Computed values

the reaction CH3CH(CH3)OH* → CH3CH(CH2)OH* + H* on Rh(111) precovered with 3.0 PF3 per nm², 1.01 nm² cell
functional: optB88-vdW//rev-vdW-DF2
remark: the same calculation in rev-vdW-DF2 missed its lab check on clean surfaces' barriers; any barrier to entering the layer is left out
transition-state energy referenced to the vapor-phase reactant: -0.23 eV

gas-phase reaction NbF4(NHtBu) → NbF4 + NHtBu
functional: a collision-limit estimate on ωB97M(2)//PBE0-D3(BJ)
remark: not checked against measurements
common logarithm of an upper bound on the high-pressure-limit rate constant in s⁻¹ at 200 °C: -16.7
common logarithm of an upper bound on the high-pressure-limit rate constant in s⁻¹ at 300 °C: -10.2
common logarithm of an upper bound on the high-pressure-limit rate constant in s⁻¹ at 400 °C: -5.7

(114)[1-10] symmetric tilt grain boundary in C11b MoSi<sub>2</sub>
functional: r²SCAN + Landauer transport
remark: this method missed its lab check on pure metals' clean boundaries; may not be converged; sensitive to the cell, as the crystal has few channels
specific resistance: 6.87 fΩ m²
average probability of electron reflection: 48.3 %
Landauer conductance per unit area: 0.07033 ×10¹⁵ S/m²

HfO<sub>4</sub>Zr (space group P-1), Ge<sub>Hf</sub>, ordered alloy
functional: HSE
closest germanium–oxygen distance, charge state +2: 1.80 angstrom
Ge displacement from the ideal lattice site, charge state +2: 0.26 angstrom
closest germanium–oxygen distance, charge state 0: 1.85 angstrom
Ge displacement from the ideal lattice site, charge state 0: 0.22 angstrom
closest germanium–oxygen distance, charge state -2: 1.94 angstrom
Ge displacement from the ideal lattice site, charge state -2: 0.28 angstrom

Ni(cyclo[CCHCHCHCH])(CH2CHCH2) adsorbed on Si-terminated NiSi2(111)
functional: rev-vdW-DF2
adsorbate net charge from Bader charge analysis: -1.98 e
adsorption-induced work function change at a coverage of one adsorbate per 1.15 nm²: -0.65 eV
highest harmonic vibrational frequency of the adsorbate: 3142 1/cm

SiO2 on 4H-SiC(11-20), interstitial C (charge +2; 3.9 Å into the amorphous SiO2 from the interface; nearest its centre are C at 0.0 Å, O at 1.2 Å and O at 1.4 Å) in a stack
functional: PBEsol on HSE06 geometries
remark: atoms' shifts narrowly missed their lab check; one small model of the interface; includes a wider rearrangement of the stack; not converged with the cell's size
change in O 1s binding energy on introducing the defect (initial-state model, single atom, lower in value of 2 kinds of site 3.0 Å from the defect centre): 0.24 eV
initial-state O 1s BE shift due to the defect for the atom with the higher of 2 distinct values 3.0 Å from its center: 0.56 eV
change in initial-state O 1s binding energy caused by the defect at one atom 3.1 Å from its centre: 0.38 eV
change in initial-state O 1s binding energy caused by the defect at one atom 3.6 Å from its centre: 0.10 eV
change in initial-state Si 2p binding energy caused by the defect at one atom 3.6 Å from its centre: 0.16 eV
change in initial-state Si 2p binding energy caused by the defect at one atom 3.7 Å from its centre: 0.16 eV

lone Mo ad-atom on Fe(100)
functional: RPBE
remark: the same calculation in r2SCAN+rVV10 missed its lab check on metal adatoms
energy of adsorption from the free atom (negative for stable adsorption): -3.968 eV

Si, Cr<sub>Si</sub>, charge -1, spin 3/2, about C3v symmetry, nucleus: Si with 4 Si at 2.36 Å, 5.95 Å from the atom with the most spin, mean of 6 alike
functional: HSE
remark: the isotropic part lacks core polarization
²⁹Si isotropic hyperfine coupling constant: 4.02 MHz
axial spin-dipolar term b of the ²⁹Si A-tensor (A∥ = a<sub>iso</sub> + 2b): 0.58 MHz

the aqueous cleavage of the Si-N bond of Si(NH2)2F-NHSiH3 (a cluster model of silicon nitride) by water (helped by ethylenediamine), 3 further explicit waters, etchant at 1 mol/L, associative path
functional: ωB97M-V/C-PCM//B3LYP-D4
remark: this method missed its lab check
Gibbs free energy of the third intermediate (adduct) relative to the separated reactants at 25 °C: 22.9 kJ/mol
relative Gibbs energy of the post-reaction complex (25 °C, separated reactants as zero): -37.3 kJ/mol

gas-phase electron-impact dissociative ionization InCl(NH<sub>2</sub>) + e⁻ → Cl⁺ + In(NH<sub>2</sub>) + 2e⁻
functional: PBE0-D3(BJ)//ωB97X-D3(BJ)
remark: not checked against measurements
thermochemical threshold at 0 K: 15.32 eV

gas-phase reaction NbF4 → NbF3 + F
functional: ωB97M(2)//PBE0-D3(BJ)
remark: not checked against measurements; a ground state's spin is unsure
heat of reaction, ΔH, at 298 K: 552.4 kJ/mol

F<sub>4</sub>MoO (space group P2<sub>1</sub>/c)
functional: rev-vdW-DF2
remark: has imaginary modes
relative energy of a competing I4 phase (this structure = 0): 0.001 eV atom⁻¹

wurtzite ZnO (space group P63mc), Sb on Zn's site, charge +2, spin 1/2, about C3v symmetry, nucleus: Sb with 4 O at 1.99 Å, part of the defect and with the most spin
functional: HSE
remark: this charge is never the stable one
¹²¹Sb nuclear quadrupole coupling constant: -30.8 MHz
asymmetry of the EFG tensor: 0.00
net spin within the atom's Voronoi cell: 0.230 electrons
site-projected net spin of s character (PAW sphere): 0.233 electrons
atomic p spin population ρ<sub>p</sub> (PAW sphere): -0.038 electrons
d-projected spin magnetization within the atom's PAW sphere: -0.002 electrons

monoclinic (P21/c) ZrO2 with Al on 6.25% of the cation sites, Si on 3.12% of the cation sites and compensating vacancies on 1.56% of the O sites, stress-free, one quasi-random Zr29Al2SiO63 cell
functional: r²SCAN+rVV10
remark: the monoclinic phase is strongly distorted
mean strain-clamped static permittivity, electronic plus ionic: 19.0
lowest principal static κ at fixed strain: 16.4
ε<sub>2</sub>^S (static, ε<sub>1</sub>^S ≤ ε<sub>2</sub>^S ≤ ε<sub>3</sub>^S, principal values): 18.8
maximum principal static dielectric constant, strain-clamped: 21.6

amorphous InGaZnO<sub>4</sub>, O atom (bonded to 1 In, 1 Ga and 2 Zn; 3.68 Å from the defect) at an O vacancy (charge +2; the missing O was bonded to 2 In and 1 Zn; nearest metals Zn at 2.0 Å, In at 2.1 Å, In at 2.3 Å, Zn at 2.7 Å and Zn at 3.1 Å)
functional: LAK on r²SCAN geometries
remark: such values missed their lab check; a learned potential made the glass; the sign means little, as η is near 1
¹⁷O quadrupolar coupling constant C_Q: 2.09 MHz

gaseous SnH(NH2)3, name: triamidohydridotin
functional: binary-encounter-Bethe (BEB) theory on Hartree-Fock orbitals with an ωB97M-V threshold
remark: not checked against measurements
total electron ionization cross section at 10 eV: 0.114 Å²
total electron ionization cross section at 12 eV: 0.576 Å²
total electron ionization cross section at 15 eV: 1.83 Å²
total electron ionization cross section at 20 eV: 4.31 Å²
total electron ionization cross section at 30 eV: 7.98 Å²
total electron ionization cross section at 50 eV: 11.0 Å²

TeZn
functional: r²SCAN
phonon ω<sub>max</sub> (216-site supercell, no LO/TO splitting): 204 1/cm

CH<sub>2</sub>-bridged OSG (SiCOH) with CH<sub>2</sub> at 25% of the bridging sites (modeled as Si<sub>32</sub>C<sub>16</sub>O<sub>48</sub>H<sub>32</sub>), reaction Si-C + H2 → Si-H + H-C of one molecule with one Si-C bond, a single 1.86 Å bond, picked for its low TS energy, between the attacked Si (bound to 1 O, 3 C) and the leaving C (bound to 2 H, 2 Si, angles to the bond 99°, 107°, 132°)
functional: transition-state theory on r²SCAN+rVV10
remark: not checked against measurements; the glass is a bond-switching model; other bonds change too; may be several orders of magnitude too high; no tunnelling or back reaction
log₁₀ k (k in s⁻¹, from the reactant complex, 25 °C): -33.2
log₁₀ k<sub>eff</sub> (effective rate per bond in s⁻¹, equilibrium with 1 bar gas, 25 °C): -39.6

HF attack on a Si(CH<sub>2</sub>SiH<sub>3</sub>)(OH)<sub>2</sub>-NHSiH<sub>3</sub> cluster representing SiCN with Si–N bond rupture in aqueous medium, 3 additional explicit water molecules, 1 M etchant, associative mechanism
functional: ωB97M-V/C-PCM//B3LYP-D4
remark: this method missed its lab check; ωB97M-V's Si-N barriers are far below those from measured etch rates
ΔG‡ at 25 °C (maximum rise in G from the reactants or any prior minimum): 59.3 kJ/mol
log10 of the reaction rate per bond in 1/s from the Eyring equation at 25 °C with 1 M etchant: 2.4

Mo(110) with a terrace Br coverage of 0.9 nm⁻², etch step *MoBr2 + *Br → MoBr3(g) (the Mo is an adatom, and takes Br from the terrace), surface area of 1.12 nm² per cell
functional: r²SCAN+rVV10
remark: other bonds change too; the saddle may be that of another motion
zero-point-energy contribution to the activation barrier: -0.01 eV

Ir(CH<sub>2</sub>CHCH<sub>2</sub>)<sub>2</sub>(CH<sub>2</sub>CCH<sub>2</sub>)/IrSi(011), Si-terminated, axes b < a < c
functional: rev-vdW-DF2
remark: this method missed its lab check
E<sub>f</sub> [reference phases: Ir(s), CH<sub>4</sub>(g), H<sub>2</sub>(g)]: 7.60 eV

single gas-phase pair of neutral Be and Mg atoms, b = 0 trajectory on the lowest electronic state found, as a function of relative translational energy
functional: scalar-relativistic Hartree-Fock
remark: not checked against measurements
distance of closest approach r<sub>0</sub> at E = 1000 eV: 0.2195 angstrom
distance of closest approach r<sub>0</sub> at E = 3000 eV: 0.1171 angstrom

WSi2 (space group I4/mmm), free-standing 0.63 nm diameter [001] nanowire, 18 atoms per repeat, as W6Si12
functional: PBEsol + non-self-consistent spin-orbit coupling on rescaled r²SCAN geometries
g(E<sub>F</sub>), electronic density of states per atom at the Fermi level: 0.686 states/(eV atom)

rearranged form of fluorinated monoclinic HfO2(-111), with F, after replacing 4.6 O per nm² by 2 F each, removal of one surface atom as HfF4(g), 1.31 nm² cell
functional: r²SCAN+rVV10
remark: not checked against measurements; a rebuilt layer, which a real surface needn't reach; an upper bound
E<sub>rem</sub>, lowest value among the sites found, any ligands sourced from the surface: 3.03 eV